Computed values

| formula | case | theory | remark | BE(Ir 4f7/2) relative to the Fermi edge with single-line experimental calibration [eV] | Ir 4f7/2 chemical shift referenced to the substrate's own Ir 4f7/2 line [eV] |
|---|---|---|---|---|---|
| bare Ir(111) slab | surface Ir atom (bonded to 9 Ir, and to I of the adsorbate; level with the adsorbate-free surface's top heavy atom; one of 3 alike) beside intact adsorbed HfI4, adsorbate coverage of 0.98 per nm² | RPBE ΔSCF on r2SCAN+rVV10 geometries | its lab check passed, but had no case like this; partly dissociated, with a bond stretched by over 18%; at best metastable, as a reacted form is lower | 60.41 | -0.40 |